CrFe2Ir in I-4m2 was studied in DFT-r2SCAN, where its volume-specific absorption cross-section σ_abs/V of a small sphere in H₂O (400–700 nm) equals 8.8 μm²/μm³ and its volume-specific absorption cross-section σ_abs/V of a small sphere in H₂O (700–1350 nm) equals 3.2 μm²/μm³.

Within r²SCAN+rVV10, potassium hexabromostannate(IV) in P4/mnc is found to have a calculated density of 3.93 g/cm^3. In the lab, K2SnBr6 (phase not stated) shows a density of 3.783 g/cm³.

Within r²SCAN+U, m = 4 monophosphate tungsten bronze O8PW2 is found to have a spin contribution to the total magnetic moment with SOC of 0.94 μB per formula unit.

Within DFT-r2SCAN, AgLa4OSn in Cmcm is found to have a N(E_F) of 0.49 per eV per atom.

AuAlSe2 in P21/m was studied in r²SCAN+rVV10, where its Au 5d PDOS per atom integrated over occupied states equals 9.5, its barycentre of the filled part of the Au 5d band referenced to the Fermi energy equals -4.67 eV, its Al 3p PDOS per atom integrated over occupied states equals 1.7, its Se 4p PDOS per atom integrated over occupied states equals 4.5 and its barycentre of the filled part of the Se 4p band referenced to the Fermi energy equals -4.18 eV.

Within DFT-r2SCAN, IrRhZn2 in Cm is found to have a L* value of 82, an a* (CIELAB colour) of -1, a b* coordinate in CIELAB colour space of -1 and a C* value in CIELAB color space of 2.

V2FePt3 in Cmmm was studied in DFT-r2SCAN, where its elastic stiffness constant C44 equals 144 GPa, its elastic stiffness constant C55 equals 132 GPa and its elastic stiffness constant C66 equals 194 GPa.

Within DFT-r2SCAN, Cu13P2 in P-1 is found to have an average volume per atom of 11.9 Å³/atom.

Within DFT-r2SCAN, Mg2Zn7 in R-3m is found to have a B_0 of 76 GPa.

LaLi3Te6Y2 in C2/m was studied in r²SCAN+rVV10, where its average electron effective mass equals 0.43 m0.

Within DFT-r2SCAN, Cu2HfZn3 in P6/mmm is found to have an average volume per atom of 14.3 Å³/atom.

Co6Sc5Ta in Immm was studied in DFT-r2SCAN (remark: metallic, and in good metals electrons carry most of the heat), where its ratio of bulk to shear moduli (K/G) equals 1.60, its speed of sound (longitudinal) equals 5.66 km s⁻¹, its shear wave velocity equals 3.31 km s⁻¹, its Debye-averaged speed of sound equals 3.67 km s⁻¹, its θ_D equals 440 K and its κ_min equals 1.1 W/(m K).

Within DFT-r2SCAN, Ga2ScZn2Zr in P-3m1 is found to have an abs(C_Q) for Zr of 35.0 MHz, a highest NQR transition frequency for Zr of 10.5 MHz, an electric field gradient V_zz at Zn of 4.65 ×10²¹ V/m², a η_Q(Zn) of 0.00, an abs(C_Q) for Zn of 13.7 MHz and a highest NQR transition frequency for Zn of 4.11 MHz.

CaF6LiTl in P42nm was studied in DFT-r2SCAN, where its hole effective mass in the ab plane equals 2.8 m0.

Within r²SCAN + spin-orbit coupling, Ba7Cu3H17 in P31c is found to have a spin-splitting energy ΔE (VB) of 3 meV and a SOC-induced conduction-band spin splitting of 0.00 meV.

Within DFT-r2SCAN, Ga2InMg in Cmcm is found to have a Ga 4p PDOS per atom integrated over occupied states of 2.4 and a barycentre of the filled part of the Ga 4p band referenced to the Fermi energy of -3.23 eV.

BaMoO3 in C2221 was studied in r²SCAN+U, where its average Bader volume of Ba equals 22.6 Å3, its average Bader volume of Mo equals 10.2 Å3 and its average Bader volume of O equals 13.1 Å3.

Within DFT-r2SCAN, SrCuSi in P63/mmc is found to have a strontium 4d density of states at the Fermi energy per eV per strontium atom of 0.40, a copper 3d density of states at the Fermi energy per eV per copper atom of 0.23 and a silicon 3p density of states at the Fermi energy per eV per silicon atom of 1.08.

EuSn3 in Pm-3m was studied in DFT-r2SCAN, where its volume-specific absorption cross-section σ_abs/V of a small sphere in H₂O (400–700 nm) equals 10 μm²/μm³ and its volume-specific absorption cross-section σ_abs/V of a small sphere in H₂O (700–1350 nm) equals 2.2 μm²/μm³.

Within DFT-r2SCAN, Al2Ba3Sn4 in C2/m is found to have a N(E_F) of 0.062 per eV per atom.

As3CaLa2Rh4 in P-4m2 was studied in DFT-r2SCAN, where its La 5d PDOS per atom integrated over occupied states equals 2.1, its barycentre of the filled part of the La 5d band referenced to the Fermi energy equals -2.79 eV, its La 4f PDOS per atom integrated over occupied states equals 0.2, its barycentre of the filled part of the La 4f band referenced to the Fermi energy equals -1.84 eV, its Rh 4d PDOS per atom integrated over occupied states equals 8.3 and its barycentre of the filled part of the Rh 4d band referenced to the Fermi energy equals -2.66 eV.

MnNaScTe3 in Cmcm was studied in r²SCAN+rVV10, where its average electron effective mass equals 1.40 m0.

CuSbSe in Pnma was studied in DFT-r2SCAN, where its interband part of Im ε(ω) at a photon energy of 3 eV equals 14 and its interband part of Im ε(ω) at a photon energy of 5 eV equals 10.

Within DFT-HSE06, Br6HfPu in C2/m is found to have a computed E_g of 0.32 eV.